With PET-MAD-S 1.6 (machine-learned potential), we obtain for InGaAl3P5 [R3m, No. 160] a bulk modulus of 76 GPa. Calculations on WVC2 [Pmm2, No. 25] with MACE-MPA-0 (machine-learned potential) yield a bulk modulus of 398 GPa.